First-principles data

intermetallic AuZn (space group P2_1/m, #11) / DFT (LDA) (remark: doubtful: it includes the strain energy of another functional's geometry) / enthalpy of formation -0.2 eV/atom; vs measured: AuZn (Pm-3m): formation enthalpy = -46.1 kJ/mol (298 K)
PdSiTe (space group Pca2_1, #29) / DFT (r2SCAN) / enthalpy of formation -0.3 eV/atom
ScAgTeSe (space group P2/m, #10) / PET-MAD-S 1.6 (machine-learned potential) / enthalpy of formation -1.1 eV/atom
intermetallic Mg3HfTi2Ni6 (space group Cmmm, #65) / MACE-MPA-0 (machine-learned potential) / enthalpy of formation -0.3 eV/atom
MgZnSe2 (space group P-6m2) / DFT (PBEsol) / enthalpy of formation -0.8 eV/atom
strontium copper bismuth antimonide Sr2Cu2BiSb (space group P-4m2, #115) / r2SCAN+SOC / enthalpy of formation -0.6 eV/atom
SrMgZn2Ga2 (space group P-3m1) / DFT (PBEsol) / enthalpy of formation -0.3 eV/atom
strontium lanthanum tantalum oxide Sr2LaTaO6 (space group R-3, #148) / AM05 / enthalpy of formation -3.1 eV/atom
strontium hafnium sulfide Sr3Hf2S7 (space group I4/mmm, #139) / PET-OMat-S (machine-learned potential) / enthalpy of formation -1.8 eV/atom
ordered Al0.75Ga0.25PS3Se (space group P1, #1) / rVV10 (remark: doubtful: it includes the strain energy of another functional's geometry) / enthalpy of formation -0.6 eV/atom
indium bismuth telluride In3BiTe2 (space group I4/mmm, #139) / DFT (r2SCAN) / enthalpy of formation -0.3 eV/atom
sodium silver fluoride NaAgF2 (space group Pmma, #51) / DFT (PBEsol) / enthalpy of formation -1.8 eV/atom